crystal & space group & method & remark & formation energy [eV per atom] \\
\hline
Sr4Sb2O & I4mm & SevenNet-l3i5 (machine-learned potential) & - & -1.59 \\
TlSbS$_{3}$ & Cmc2$_{1}$, No. 36 & PET-OMat-S+D3(BJ) (machine-learned potential) & - & -0.25 \\
InGaNBi & P3m1, No. 156 & rMS-RPBEl & - & 0.28 \\
Ir$_{3}$Pd$_{3}$Ge$_{2}$Si & P$\bar{6}$, No. 174 & PET-OMAD-S (machine-learned potential) & - & -0.39 \\
HfZrMo$_{2}$Si$_{2}$ & Cm, No. 8 & rMS-RPBEl & - & -0.52 \\
Ba2Pt & R-3m & PBEsol & doubtful: two programs disagree under PBEsol & -0.60 \\
Ge$_{3}$Si$_{2}$C & I$\bar{4}$m2, No. 119 & PET-MAD-S 1.6 (machine-learned potential) & - & 0.37 \\
ZrNi6Al & P4/mmm & HSE06 & doubtful: it includes the strain energy of another functional's geometry & -0.42 \\